{"formula": "Sr2ZrRuO6", "sg": "I4/m", "case": "+2.4% biaxial strain in the (001) plane", "xc": "DFT-r2SCAN", "net spin moment [Bohr magnetons per atom]": 0.20}